Simulation summary

Formula & Symmetry & Method & Net moment [μB per atom] \\
\hline
MgBaGe$_2$ & Pnma & PBEsol & 0.0 \\
AuNbO2Br4 & P4_2/mmc, #131 & r2SCAN+rVV10 & 0.0 \\
Ca$_2$PF & Pmmn & r2SCAN & 0.0 \\
Ba3BiN & R3m & r2SCAN+rVV10 & 0.0 \\